DFT results

Formula  Space group  System  Method  Remark  Result
a single Cu adatom at a close-packed step, with Ag in every second site of its edge, of Cu(100)  -  -  transition-state theory on PBEsol with r2SCAN+rVV10's prefactor  the same calculation in r2SCAN+rVV10 missed its lab check on barriers; the adatom is metastable, as it's lower once it enters or rearranges the surface; the added element's arrangement is assumed  jump rate per path over the step edge to the lower terrace at 25 °C 0.0019 s⁻¹; jump rate per path over the step edge to the lower terrace at 100 °C 2.3 s⁻¹; jump rate per path over the step edge to the lower terrace at 250 °C 7700 s⁻¹; jump rate per path over the step edge to the lower terrace at 400 °C 690000 s⁻¹
zincblende Ge0.5Si0.5  -  Pd_Ge center, ordered structure, neutral charge state  r2SCAN + T-matrix and Boltzmann transport  this method missed its lab check; rough, as it's largely extrapolated to long waves; rough, as its electronic state depends on the k-points; the real, disordered material conducts heat much less well; rough, as an atom is too loosely held to be harmonic  lattice part of the thermal conductivity at 300 K with 1 × 10²¹ defects per cm³ 4.24 W/m-K
rutile germanium(IV) oxide  P42/mnm  nearest-neighbor Vac_O–N_O pair, ground-state structure at each charge state q  DFT-r2SCAN  not checked against measurements  relaxation volume for q = -1, EF at the VBM 4.7 Å^3; relaxation volume for q = -1, EF at the CBM -3.6 Å^3; biaxial strain coefficient of the formation energy ((001) plane, tensile strain positive) in charge state -1, Fermi energy at the valence-band maximum -171 meV/%; lowest slope of formation energy vs. tensile strain among defect orientations, uniaxial stress along [100], charge -1, Fermi level at the valence band maximum -51 meV/%; maximum strain derivative of the defect formation energy over orientations, uniaxial tension along [100], charge state -1, Fermi level at the VBM -40 meV/%
180°-twisted SnS2 bilayer with AbC AcB stacking  -  site order: bottom to top, uppercase = anion  r2SCAN+rVV10  not checked against measurements  VBM vs. upper vacuum level (at 0.32 of Γ→M) -7.083 eV; projected weight of the highest-energy valence band state on layer 1 from the bottom 55 %; projected weight of the highest-energy valence band state on layer 2 from the bottom 45 %; EC(M) − E_vac,top -5.255 eV; fraction of the CBM probability density in layer 1 from the bottom 39 %; fraction of the CBM probability density in layer 2 from the bottom 61 %
an adlayer of TiCp on Si-terminated C54-TiSi2(111)  -  1.36 nm² cell  r2SCAN+rVV10//rev-vdW-DF2  not checked against measurements; may be too high, as it was run without spin  mean energy of formation per adsorbate from Ti(s), CH4(g) and H2(g) at 0.7 per nm² 3.68 eV; mean energy of formation per adsorbate from Ti(s), CH4(g) and H2(g) at 1.5 per nm² 3.68 eV; mean energy of formation per adsorbate from Ti(s), CH4(g) and H2(g) at 2.2 per nm² 3.77 eV; mean energy of formation per adsorbate from Ti(s), CH4(g) and H2(g) at 2.9 per nm² 3.80 eV
an O vacancy near the interface of amorphous HfO2 on amorphous In3GaZn2O8  -  1.1 Å into the amorphous HfO2 from interface 1, at a site bonded to 2 Hf + 1 Zn  DFT-HSE06  one site in one model; one charge is only metastable; a lower structure may be missing; this method missed its lab check  +2/0 CTL referenced to the VBM of amorphous In3GaZn2O8 3.01 eV; EC − Et (+2/0, a-In3GaZn2O8) -0.74 eV; +2/0 CTL referenced to the VBM of amorphous HfO2 3.43 eV; EC − Et (+2/0, a-HfO2) 2.12 eV
monocation [Pt(OH)3(H2O)3]⁺ in water solution  -  oct., spin mult. 1  ωB97M-V/SMD//B3LYP-D4 with no outer waters  -  Pt partial atomic charge (IAO) 1.74 e; average IAO charge per hydroxide ligand -0.46 e; mean net charge per inner-sphere water molecule in the intrinsic atomic orbital basis 0.21 e; partial charge on the most positive H atom from intrinsic atomic orbital analysis 0.453 e
the gas-phase dissociative electron attachment e⁻ + MoFCl → MoF + Cl⁻  -  -  CCSD(T)//ωB97X-D3(BJ)  not checked against measurements  reaction threshold energy from thermochemistry at 0 K 0.53 eV
SnCl2(OH)⁻ + Cl dissociation channel of electron attachment to an isolated SnCl3(OH) molecule  -  -  CCSD(T)//ωB97X-D3(BJ)  not checked against measurements  reaction threshold energy from thermochemistry at 0 K -0.22 eV
MoC  P-6m2  Al migration by the interstitial mechanism  HSE06 on r2SCAN geometries  not checked against measurements; a hybrid on so coarse a k-mesh is unreliable in a metal  migration energy in the (001) plane 2.01 eV
aqueous cleavage of the Ge-H bond of GeH(GeH3)2-H (a cluster model of germanium) by acid hydrolysis with H3O⁺  -  microsolvated by 3 additional H2O, c(etchant) = 1 mol/L, direct path without an adduct  ωB97M-V/SMD//B3LYP-D4  this method missed its lab check; ωB97M-V's barriers for Ge and SiGe are far above those from measured etch rates  ΔG‡ at 25 °C (maximum rise in G from the reactants or any prior minimum) 140.5 kJ/mol; log10(k_Eyring/s⁻¹) per bond at 25 °C with 1 mol/L etchant -11.8; base-10 logarithm of the second-order rate constant per bond in L/(mol·s) from the Eyring equation at 25 °C and infinite dilution -11.8
CH3CH(CH3)O adsorbed on Al-terminated Al3Ti(110)  -  -  RPBE//rev-vdW-DF2  the same calculation in rev-vdW-DF2 missed its lab check  reaction energy to form it from the gases CH4, H2O and H2 1.75 eV
bare Ru(0001)  -  reaction C6H17N2Si* + NH3 → SiMe2(NMe2)2 + NH2* at a full inhibitor layer of bis(dimethylamino)dimethylsilane (bound by SiMe2(NMe2)2 → SiC6H17N2* + ½ H2; 1.9 per nm²), 1.57 nm² cell  RPBE//r2SCAN+rVV10  r2SCAN+rVV10 missed its lab check on layers' densities and losses; the reference surface relaxed to a lower form  ΔE‡ (from the adsorbed state) 1.01 eV; apparent barrier (transition state vs. separated reactants) 1.35 eV; reaction energy from the separated reactants to the adsorbed products 0.29 eV; reaction energy to the fully separated products, referenced to the separated reactants -1.72 eV; desorption energy of the gaseous by-product -2.01 eV
initially clean Al(110) after adsorption of 13.3 S atoms per nm²  -  0.90 nm² surface cell  r2SCAN+rVV10  a rebuilt layer, which a real surface needn't reach  back bonds broken per computational cell 42
H-passivated Si(001)-(2×1) with nonrebonded SB step edges  -  reaction Si3H8(g) + H* → SiH3* + Si2H6(g) (exchange with a surface group; the molecule's Si atom gives one of its own H atoms to the leaving group, and takes the surface's) at a surface Si atom at a step's edge, 4.73 nm² surface cell  ωB97M-V//r2SCAN+rVV10 with a CCSD(T) cluster correction  not checked against measurements  transition-state energy relative to the adsorbed state 1.79 eV; apparent activation energy (TS relative to the separated reactants) 1.30 eV; ΔE‡_rev (adsorbed products) 1.79 eV; energetic span of the reaction path, desorption included (largest rise from any state to a later one) 1.81 eV
α-cristobalite SiO2(101) terminated by 4.9 non-geminal single silanol groups per nm²  -  reaction O-MoOCl3* + NH3 → O-MoOCl2(NH2)* + HCl (co-reactant's ligand exchange; following O-H* + MoOCl4 → O-MoOCl3* + HCl; the grafted Mo is bonded to one O of the surface), 1.63 nm² surface cell  rev-vdW-DF2//r2SCAN+rVV10  r2SCAN+rVV10 missed its lab check on barriers; no saddle was found  transition-state energy relative to the adsorbed state 1.65 eV